First-principles data

We ran WC on arsenic replacing germanium (AsGe) in GeSi7 (R-3m) (25% As doping, in-plane biaxial strain of +0.8%, (0001) orientation (pseudocubic {111})) and found that its N(E) within ~0.4 eV of E_F is 0.446 states/eV per atom. When MoWPt4 (P6/mmm) is calculated with AM05, the N(E) within ~0.4 eV of E_F is 0.782 states/eV per atom. We ran HSE06 on Ge substituting for Si in Au4Si (C2221) (1 in 6) and found that its N(E) within ~0.4 eV of E_F is 0.112 states/eV per atom. We ran PBEsol on the neutral hafnium vacancy (VHf) (site 1 of 2) in Hf2Zr2MoC5 (R3m) (30-atom simulation cell) and found that its N(E) within ~0.4 eV of E_F is 0.404 states/eV per atom. When the neutral silicon vacancy (VSi) (site 2 of 5) in SnSi5CGe5 (Pmm2) (48-atom simulation cell) is calculated with GFN1-xTB (tight binding), the N(E) within ~0.4 eV of E_F is 0.248 states/eV per atom. When Fe3GaAl (R-3m) is calculated with rVV10, the N(E) within ~0.4 eV of E_F is 0.757 states/eV per atom, the near-E_F spin polarization is -14.91 % and the largest on-site spin moment is 1.775 Bohr magnetons. We ran PBEsol on Fe9AlGa2 (P-3m1) and found that its N(E) within ~0.4 eV of E_F is 0.700 states/eV per atom, its near-E_F spin polarization is -15.68 %, its modulus of rigidity (Hill average) is 64.89 GPa, its Young's modulus E in the Hill approximation is 174.4 GPa, its highest Gamma-point phonon wavenumber of the calculated cell is 375.6 cm^-1 and its largest on-site spin moment is 2.336 Bohr magnetons. We ran PBEsol on Ba2CaAu (P4/mmm) and found that its N(E) within ~0.4 eV of E_F is 1.019 states/eV per atom.